We ran Hartree-Fock+SOC on SrPb3S4 (space group R-3m) (+1% uniaxial strain along [1-100]) and found that its energy relative to the unstrained cell is 0.626 meV/atom and its uniaxial stress, positive in tension is 0.695 GPa.
We ran r²SCAN on GeTe2 (space group Fdd2) (+1.5% biaxial strain in the (001) plane) and found that its energy relative to the unstrained cell is 1.783 meV/atom and its mean in-plane stress, positive in tension is 0.483 GPa.
We ran optB88-vdW on Ba3HfZrTiO9 (space group P3m1) (+2% biaxial strain in the (0001) plane, other dimensions held) and found that its energy relative to the unstrained cell is 13.37 meV/atom and its mean in-plane stress, positive in tension is 7.170 GPa.
We ran MACE-MPA-0 (machine-learned potential) on GaO (space group Imm2) (+1% uniaxial strain along [010]) and found that its energy relative to the unstrained cell is 0.428 meV/atom and its uniaxial stress, positive in tension is 0.855 GPa.